Calculated properties

Formula	Space group	System	Functional	Result
LuTaO4	P2/c	(001) surface, 5.2 Å film	GGA-PBE	electron affinity (EA) 3.44 eV
Cu2ZnSiSe4	I-4	neutral Zn-on-Si antisite, 32-atom cell, from the pure elements	GGA-PBEsol	E_f 0.31 eV
ZrCuSi2	P4/nmm	neutral Zr-site vacancy, 32-atom cell, from the pure elements	PET-OMAD-S (machine-learned potential)	E_f 4.59 eV
cubic Laves phase ZrV2	-	-	RPBE	DOS near EF (about ±0.4 eV) 1.821 states/eV per atom
InGaPSb	R3m	-	SevenNet-l3i5 (machine-learned potential)	cell volume per atom 28.2 Å³ per atom
CuGaAl	F-43m	neutral Cu-site vacancy, 24-atom cell, from the pure elements	GGA-PBEsol	E_f 1.12 eV
Au5CuSn6	P-3m1	(10-10) surface, 7.6 Å film	optB88-vdW	workfunction 4.24 eV
TiW2 (100) surface	Fmmm	9.5 Å film	SevenNet-l3i5 (machine-learned potential)	E_surf 3.78 J m-2
TiVCu3In3	P4mm	neutral V vacancy, 32-atom cell, from the pure elements	GGA-PBEsol	E_f -0.58 eV
ordered Ga0.125Al0.875N	Cmmm	substitutional Pb on the Al site (site 1 of 4), 1 in 14	PW91	calculated maximum bandgap in the neighbourhood of the Fermi energy 1.389 eV; calculated E_gap (HOMO-LUMO) 0.000 eV
HfGeSi2O8	Pmm2	neutral Ge-on-Si antisite defect (site 2 of 4), 24-atom cell	GGA-PBEsol	calculated maximum bandgap in the neighbourhood of the Fermi energy 2.688 eV; calculated E_gap (HOMO-LUMO) 2.688 eV
RbTiPBr2	P-6m2	neutral Br-on-P antisite, 35-atom cell	GGA-PBEsol	DOS near EF (about ±0.4 eV) 0.261 states/eV per atom